Computed values

PbInAsSe (space group R3m), on the lattice of CdInAsSe by DFT-PBEsol => density of states within about 0.2 eV of the Fermi level 0.256 states/eV per atom, mean Fermi velocity 4.016 10⁵ m/s
1T-platinum diselenide, +0.75% (0001) biaxial strain by r²SCAN+D3(BJ) => density of states within about 0.2 eV of the Fermi level 0.194 states/eV per atom, mean Fermi velocity 3.641 10⁵ m/s, energy relative to the unstrained cell 1.300 meV/atom, mean in-plane stress, positive in tension 1.240 GPa